An O atom (bonded to 2 Ga and 1 Zn; to 2 Ga and 2 Zn without the defect; 3.43 Å from the defect) at an O vacancy holding two H (charge 0; as two H on metals; the missing O was bonded to 2 Ga and 1 Zn; nearest metals Ga at 1.7 Å, Ga at 2.0 Å, Zn at 2.4 Å, Zn at 3.0 Å and Zn at 3.3 Å) in amorphous oxide of Ga and Zn in the atomic ratio 1:1 was studied in LAK on r2SCAN geometries (remark: such values missed their lab check; a learned potential made the glass), where its oxygen-17 quadrupolar coupling C_Q equals 4.76 MHz.

Within optB88-vdW//rev-vdW-DF2, the reaction 5 TiCpCl3(g) + 63/2 SiH2I2(g) → Ti5Si3(s) + 5 CpH(g) + 21 SiHI3(g) + 15/2 SiCl2(g) + 37/2 H2(g) (remark: this method missed its lab check, putting depositions too far uphill) is found to have a ΔE_el for the reaction of 16.86 eV, a Gibbs reaction energy at 200 °C, all gases at 1 bar each of 7.72 eV, a Gibbs reaction energy at 300 °C, all gases at 1 bar each of 6.00 eV and a Gibbs reaction energy at 400 °C, all gases at 1 bar each of 4.24 eV.

the reaction Ni(tmeda)Cl2* → NiCl2* + tmeda* on Al/Ni-terminated NiAl(110) precovered with 7.3 CH3 per nm² (1.64 nm² cell, tmeda: tetramethylethylenediamine) was studied in optB88-vdW//rev-vdW-DF2 (remark: the same calculation in rev-vdW-DF2 missed its lab check on clean surfaces' barriers; any barrier to entering the layer is left out; DFT didn't follow the whole path), where its TS energy vs. gas-phase reactant equals -0.46 eV.

an additional O atom in a-W₅₀Si₂₀N₃₀ (not ZPE-corrected, lowest-energy site of one cell, surrounding W atoms at 1.94, 1.96 and 2.01 Å) was studied in RPBE on rescaled r2SCAN geometries (remark: not checked against measurements; a learned potential made the glass), where its lowest site solution energy per atom referenced to gaseous O₂ in its triplet state equals -2.30 eV.

Rh on the Al site in YAl₃N₄ in Cm (atomically ordered alloy, substitution at the 2a Wyckoff site, 4 neighbouring N atoms, average site–N distance 1.95 Å) was studied in r2SCAN with HSE06 band edges, where its zero-phonon line for electron capture in charge state +1 equals 2.21 eV, its reorganisation energy λ for electron capture by a centre of charge +1 equals 0.60 eV, its mean energy of the phonons coupled to electron capture by a center of charge +1 equals 71 meV, its lower bound on the HR factor for electron capture at charge +1 equals 8.4, its classical electron capture barrier for charge state +1 equals 1.08 eV and its FWHM at 300 K of the luminescence from electron capture by a centre of charge +1 equals 0.52 eV.

A Zn atom (neighbours O at 1.93, 1.98 and 2.00 Å; H at 1.70 Å; nearest metal Ga at 2.98 Å; 1.7 Å from the defect) at an O vacancy holding one H (charge -1; as H on metal; the missing O was bonded to 2 Ga and 1 Zn; nearest metals Ga at 1.3 Å, Ga at 1.7 Å, Zn at 2.1 Å, Ga at 3.0 Å and Ga at 3.5 Å) in amorphous In-Ga-Zn-O (In:Ga:Zn = 1:4:1) was studied in LAK ΔSCF on r2SCAN geometries (remark: not checked against measurements; a learned potential made the glass; metals trap two of the electrons, and in HSE06 such forms are almost never as stable as charge +1; without the cell's charged background, about 0.2 eV higher per unit of positive charge), where its Zn 2p core-level shift (CLS) from the mean Zn binding energy in the pristine film equals 0.20 eV.

Within r2SCAN on r2SCAN+rVV10 geometries, a C atom (bonded to 3 H and N; one of 8 alike) of intact adsorbed Hf(NMe2)4 on AlN(10-10) surface with every topmost Al capped by one OH and every topmost N by one H (adsorbed at an areal density of 1.08/nm²) (remark: the surface is metastable, as it has a lower form; at best metastable, as a reacted form is lower) is found to have a net Bader charge of the carbon atom in the ground state of 0.36 e, a Bader atomic charge q(C) in the core-hole final state, hole charge counted of -0.74 e, an increase in the adsorbate's Bader electron population with the core hole (an overestimate of the charge transfer) of 0.08 and an initial-state C 1s CLS range over like atoms (max − min) of 0.67 eV.

Ir on the Zr site in monoclinic zirconium oxide (charge +3, spin 2, about C1 symmetry, nucleus: Ir with 6 O at 1.86 to 2.00 Å, part of the defect and with the most spin) was studied in PBEsol on HSE06 geometries (remark: transition-metal guests' couplings missed their lab check; not a gapped ground state in this method; much of the isotropic part may be the PAW potential's error; the PAW potential made test molecules' isotropic parts too large; the orbital term is left out, and may be large; the isotropic part lacks core polarization), where its ¹⁹³Ir isotropic hyperfine coupling constant A_iso equals -34.5 MHz.